Task: estimate the r2SCAN+rVV10 result for SnP2S6 [R3] (temp. 600 K).
Answer: lattice thermal conductivity (a) 3.5 W/(m K), lattice thermal conductivity (b) 3.5 W/(m K) and lattice thermal conductivity (c) 0.75 W/(m K)